- C2GaHf4In(100) surface (space group Pmma, orthorhombic): r2SCAN surface energy 2.0 J/m2